First-principles data

[PBE+U] Li2O (Pn-3m): lowest optical phonon at the zone centre (negative if imaginary) = -27.31 cm⁻¹
[PET-MAD-S 1.6 (machine-learned potential)] Cd2Br3I (P-6m2): lowest optical phonon at the zone centre (negative if imaginary) = -34.26 cm⁻¹
[PET-OMat-S+D3(BJ) (machine-learned potential)] SnCd4S6 (Cc): lowest optical phonon at the zone centre (negative if imaginary) = 30.70 cm⁻¹
[SevenNet-l3i5 (machine-learned potential)] CdGeTi2O6 (R3): lowest optical phonon at the zone centre (negative if imaginary) = 92.86 cm⁻¹
[DFT-PBE] TaP (P6_3/mmc): lowest optical phonon at the zone centre (negative if imaginary) = 142.9 cm⁻¹
[DFT-PBE] Si-III, under an applied pressure of 4.5 GPa: lowest optical phonon at the zone centre (negative if imaginary) = 148.6 cm⁻¹
[DFT-PBE] GeSi3 (P3m1), -1.6% [0001] uniaxial strain: lowest optical phonon at the zone centre (negative if imaginary) = 80.64 cm⁻¹
[DFT (LDA)] TiCaO3 (P4mm): lowest optical phonon at the zone centre (negative if imaginary) = 129.9 cm⁻¹, mean electronic relative permittivity = 5.679, long-wavelength refractive index (mean over directions) = 2.383, birefringence (extraordinary less ordinary index) = -0.120 [observed: TiCaO3 (Pnma): electronic permittivity 6 (300 K); TiCaO3 (perovskite, Pnma): refractive index 2.38 (at 589 nm, single value); TiCaO3 (perovskite, orthorhombic, Pnma): size of the birefringence 0.002 (single crystal, at 589 nm)]